First-principles data

| crystal | symmetry | system | theory | remark | result |
|---|---|---|---|---|---|
| rutile TiO2 with 1 Al for Ti and 1 F for O in 8 formula units | - | lowest arrangement found, (110) film at 0% biaxial strain, space group Cm | LDA | not checked against measurements | calculated band gap 2.04 eV |
| HfCp2Cl2 adsorbed on TiN(111), with a full layer of NH in the places of the next N | - | non-dissociative adsorption, θ = 1.08 nm⁻² | r2SCAN+rVV10 | not checked against measurements; an idealized termination | E_ad (negative values indicate attraction to the surface) -0.85 eV |
| amorphous InGaZnO4 | - | Zn atom (bonded to 4 O; 3.92 Å from the defect) at interstitial H (charge +1; as a hydroxyl; nearest metals Zn at 2.3 Å, Zn at 2.3 Å, Zn at 2.5 Å, In at 2.6 Å and Ga at 2.9 Å) | LAK on r2SCAN geometries | such values missed their lab check; a learned potential made the glass | electric quadrupole interaction constant C_Q(⁶⁷Zn) 24.4 MHz |
| Fe(CH5N)(H2O)5³⁺ (aq) | - | octahedral, sextet, ligand bound by 1 amine N; ligand, in any protonation state: methylamine | B3LYP-D4/C-PCM with 12 explicit outer waters | - | average distance from iron to the coordinated amino nitrogen 2.133 angstrom; average Fe–OH₂ bond length 2.045 angstrom; H-bond count with outer waters (solute as donor) 12; number of hydrogen bonds donated to the solute by outer-shell water molecules 2 |
| amorphous In-Ga-Zn oxide (In:Ga:Zn = 3:1:1) | - | O atom (bonded to 3 In and 1 Ga; 3.12 Å from the defect) at an O vacancy (charge 0; the missing O was bonded to 1 In and 2 Ga; nearest metals Ga at 1.6 Å, In at 1.7 Å, Ga at 2.4 Å, Zn at 2.6 Å and In at 3.4 Å) | r²SCAN | not checked against measurements; a learned potential made the glass; with the core hole its sign may differ | initial-state ΔBE(O 1s) vs. the O mean in the defect-free film 0.22 eV; initial-state ΔBE(O 1s) vs. the same atom without the defect -0.12 eV |
| 2H-WSe2 | P63/mmc | H interstitial defect adjacent to a Cl atom occupying a Se lattice site, 2H polytype, experimental lattice constants, charge state 0 | r²SCAN | such values missed their lab check, which had only other elements | initial-state chemical shift of the W 4f binding energy with respect to the defect-free host, averaged over 2 atoms located 4.0 Å from the center of the defect -0.01 eV; initial-state chemical shift of the Se 3d binding energy with respect to the defect-free host, averaged over 2 atoms located 4.6 Å from the center of the defect -0.11 eV; initial-state chemical shift of the Se 3d binding energy with respect to the defect-free host, averaged over 2 atoms located 4.7 Å from the center of the defect 0.10 eV; initial-state W 4f BE shift vs. pristine bulk (one atom, 5.1 Å from defect center) -0.09 eV |
| single adatom of Co on the Mo(110) substrate capped with one pseudomorphic Pd layer | - | - | r2SCAN+rVV10 | not checked against measurements; the added element's arrangement is assumed | lowest-barrier direction's hop activation energy 0.364 eV |
| polar Pca2₁ orthorhombic ZrO2 | - | (111) film, biaxial in-plane strain of +3% | r2SCAN+rVV10 | not checked against measurements | unit-cell parameter a 5.344 angstrom; b-axis lattice parameter 5.125 angstrom; c-axis length 5.130 angstrom |
| Si3N4 on polar Al0.25Ga0.75N surfaces | - | N atom (bonded to 1 Si at 1.84 Å, 1 Al at 1.91 Å and 2 Ga at 1.98 to 2.06 Å; 5.1 Å from the defect's centre; 0.7 Å into the Al0.25Ga0.75N from the interface at the N face (000-1) of Al0.25Ga0.75N) at an N vacancy (charge +3; 1.8 Å into the amorphous Si3N4 from the interface at the N face (000-1) of Al0.25Ga0.75N) in a stack | HSE06 ΔSCF | atoms' shifts narrowly missed their lab check; one small model of the interface | N 1s CLS vs. the same atom with the defect absent 2.76 eV |
| electron-induced loss of a singly charged fluorine cation from gas-phase CHF2CF2 leaving neutral C2HF3 and 2 free electrons | - | parent molecule: 1,1,2,2-tetrafluoroethyl radical | r2SCAN-D4//ωB97X-D3(BJ) | not checked against measurements | thermodynamic threshold (T = 0 K) 20.27 eV |
| Dy-doped monoclinic ZrO2 (P21/c) with Dy on 6.25% of cation sites and charge-compensating vacancies on 1.56% of O sites | - | zero stress, one Zr30Dy2O63 special quasirandom structure (SQS) | r2SCAN+rVV10 | - | Z*(Dy), mean 3.94 e; Z*(Zr), mean 5.27 e; Z*(O), mean -2.63 e |
| Si-doped monoclinic Hf0.5Zr0.5O2 (P21/c) with 9.38% of cation sites substituted | - | zero stress, one Zr15Hf14Si3O64 special quasirandom structure (SQS) | r2SCAN+rVV10 | the monoclinic phase is strongly distorted | Si effective coordination number 4.3; d_mean(Si), bond length 1.702 angstrom; Hf effective coordination number 6.5; d_mean(Hf), bond length 2.119 angstrom; Zr effective coordination number 6.2; d_mean(Zr), bond length 2.116 angstrom |
| CoSi2 | Fm-3m | free-standing 1.13 nm thick (110) film, 6-atomic-layer slab, ordered O adsorption on the top side at a coverage of 5 × 10¹⁴ atoms/cm² | PBEsol on rescaled r2SCAN geometries | - | Fermi-level DOS normalized per conductor atom 0.476 states/(eV atom) |
| a-HfO2 (6.7 OH/nm²) | - | H2O adsorbed on a full inhibitor layer of ethanol (bound by EtOH + OH* → C2H5O* + H2O; 5.9 per nm²), supercell area 1.19 nm², p_gas = 10 Pa | transition-state theory on HSE06-D3(BJ)//r2SCAN+rVV10 | r2SCAN+rVV10 missed its lab check on layers' densities and losses; one patch of a glass that a learned potential made; the reference surface relaxed to a lower form | log10 of the equilibrium site occupancy (fraction of sites) by the intact molecule at 250 °C, neglecting reactions -3.4 |
| gaseous WBr3 | - | name: tungsten tribromide | ωB97M-V//ωB97X-D3(BJ) | not checked against measurements | ionisation energy (vertical) 8.28 eV; E(neutral) − E(anion) with both at the neutral equilibrium geometry 1.70 eV; AEA 2.11 eV; VDE of the anion 2.71 eV |
| polar orthorhombic ZrO2 with Ti substituting for 18.8% of the cations | - | fully relaxed, one Zr26Ti6O64 SQS, lowest unconstrained polarization switching pathway found for 32 f.u. | r2SCAN+rVV10 | not checked against measurements; the saddle is unconfirmed; may be too low | barrier height for polarization switching 15.3 meV per formula unit |
| the gas-phase dissociation NI2 → NI + I | - | - | PBE0-D3(BJ)//ωB97X-D3(BJ) | not checked against measurements | bond strength (BDE, 0 K) 1.31 eV |
| gas-phase dissociative ionization e⁻ + LaCl2(NMe2) → LaCl(NMe2) + Cl⁺ + 2 e⁻ | - | - | CCSD(T)//ωB97X-D3(BJ) | not checked against measurements | thermodynamic threshold (T = 0 K) 18.21 eV |
| Cu(111) (clean surface) | - | reaction tBuCOOH → C5H9O2* + H* (by C-H scission; tBuCOOH = pivalic acid), supercell area 0.88 nm², p_gas = 10 Pa | transition-state theory on r2SCAN+rVV10 | this method missed its lab check on sticking probabilities; assumes that the H is carried off; with estimated vibrations | base-10 logarithm of the per-site net rate in s⁻¹ at 150 °C, assuming no competing reactions -7.4; base-10 logarithm of the per-site net rate in s⁻¹ at 250 °C, assuming no competing reactions -6.0; base-10 logarithm of the per-site net rate in s⁻¹ at 350 °C, assuming no competing reactions -5.0; base-10 logarithm of the per-site net rate in s⁻¹ at 450 °C, assuming no competing reactions -4.2 |
| gas-phase reaction TaFCl3⁻ → TaCl3⁻ + F | - | - | ωB97M-V//ωB97X-D3(BJ) | not checked against measurements; spin-contaminated; a ground state's spin is unsure | dissociation energy at 0 K 6.51 eV |
| decomposition of surface-bound CHNHC to surface-bound CNHC and hydrogen adatom on Ni(111) | - | - | r2SCAN+rVV10//rev-vdW-DF2 | not checked against measurements | ΔE_rxn (species adsorbed separately) 0.17 eV |
| the reaction Si2H6* + Cl* → SiH3SiH2* + HCl* on Co/Si-terminated CoSi(100) | - | - | rev-vdW-DF2 | this method missed its lab check | E_act vs. separately adsorbed reactants 0.78 eV |
| stepped H-covered Si(001)-(2×1) with SB steps of the nonrebonded type | - | reaction SiCl2(g) + H* → SiHCl2* (insertion in a surface bond) at a surface Si atom at a step's edge, 4.73 nm² slab cell | r2SCAN+rVV10 | not checked against measurements | adsorption energy before reaction (negative if bound) -0.51 eV; reaction energy ΔE, separated reactants → product -1.75 eV |
| 4H-SiC | - | Ta atom occupying a Si lattice site, ground-state configuration in each charge state | HSE06 | not checked against measurements | lowest principal value of the force dipole tensor at defect charge q = -1, Fermi level at the top of the valence band (positive when it dilates the crystal) 8.2 eV; intermediate principal value of the force dipole tensor (elastic dipole, positive for dilation of the crystal) in the -1 charge state, E_F at the valence band top 15.9 eV; largest elastic dipole eigenvalue at charge -1, Fermi energy at the valence-band maximum (positive if the lattice expands) 15.9 eV |
| neutral N atom interacting with a neutral Sn atom in vacuum | - | lowest electronic state found, unrestricted calculation | scalar-relativistic r2SCAN | - | spin-squared expectation value ⟨S²⟩ at 0.45 Å 0.76; spin-squared expectation value ⟨S²⟩ at 0.5 Å 0.76; spin-squared expectation value ⟨S²⟩ at 0.6 Å 0.75; spin-squared expectation value ⟨S²⟩ at 0.7 Å 0.75; spin-squared expectation value ⟨S²⟩ at 0.8 Å 0.75; spin-squared expectation value ⟨S²⟩ at 0.9 Å 0.75 |
| a-Si3N4 surface bearing 4.3 NH2 groups and 4.3 NH groups per nm² | - | reaction [C5H9O2]* + MoCl5 → Cl* + [C5H9O2]MoCl4 at a full inhibitor layer of pivalic acid (bound by tBuCOOH + NH2* → C5H9O2* + NH3; 3.4 per nm²), supercell area 1.16 nm², p_gas = 10 Pa | transition-state theory on HSE06-D3(BJ)//r2SCAN+rVV10 | not checked against measurements; from a constrained structure, not a true saddle; its edge-sharing tetrahedra may be unusually reactive; its electronic state is in doubt; one patch of a glass that a learned potential made; the slab has a lower form; with estimated vibrations | Arrhenius activation energy at 400 °C, relative to the adsorbed state 5.54 eV; common logarithm of the forward reaction rate coefficient (per second, from the adsorbed state) at 400 °C -30.8 |
| gas-phase reaction SiI → Si + I | - | - | a collision-limit estimate on ωB97M-V//PBE0-D3(BJ) | not checked against measurements | upper limit of log10 k∞ (k∞ in s⁻¹) at 200 °C -17.2; upper limit of log10 k∞ (k∞ in s⁻¹) at 300 °C -11.6; upper limit of log10 k∞ (k∞ in s⁻¹) at 400 °C -7.7 |
| decomposition of surface-bound CHICO to surface-bound CICO and hydrogen adatom on Ru(0001) | - | - | optB88-vdW//rev-vdW-DF2 | not checked against measurements | ΔE_rxn (species adsorbed separately) 3.30 eV |
| Al(CH3)2BrCl_ads → Al(CH3)2Br_ads + Cl_ads on aluminum-terminated Al3Ta(110) | - | - | rev-vdW-DF2 | an earlier saddle may be higher | stretched Al-Cl bond length in the TS geometry (bond breaking) 3.96 angstrom; rigid-slab imaginary frequency at the first-order saddle point, given as a positive number 22 cm^-1; net Bader charge of the adsorbate at the transition state -1.06 e; zero-point energy correction to the forward activation energy -0.02 eV |
| HfO2/SiO2 bilayer on Si(110) | - | interface 1, the upper (110) face of Si against SiO2 | r²SCAN | one small model of the interface; the same calculation in HSE06 missed its lab check | valence band discontinuity, E_v(Si) − E_v(amorphous SiO2) 2.96 eV; ΔE_C = E_C(a-SiO2) − E_C(Si) 2.64 eV |
| sapphire (Al2O3) | - | H atom occupying an O lattice site, 1E20 defects/cm3 of charge -1, H shifted off its lattice site (interstitial-like, adjacent vacancy), phonon scattering by carriers not included | r2SCAN + T-matrix and Boltzmann transport | this method missed its lab check on dopants that give free carriers | average phonon-defect scattering rate at 2 THz due to the mass difference only 0.020 ns⁻¹; average phonon-defect scattering rate at 3 THz due to the mass difference only 0.095 ns⁻¹; average phonon-defect scattering rate at 4 THz due to the mass difference only 0.28 ns⁻¹; average phonon-defect scattering rate at 6 THz due to the mass difference only 1.2 ns⁻¹; average phonon-defect scattering rate at 8 THz due to the mass difference only 2.5 ns⁻¹; average phonon-defect scattering rate at 12 THz due to the mass difference only 12 ns⁻¹ |
| single K adatom on a freestanding 1T-SnS2 monolayer | - | - | r2SCAN+rVV10 | depends on the cell's size; not checked against measurements | zero-charge defect formation energy, bcc potassium metal reservoir -1.99 eV |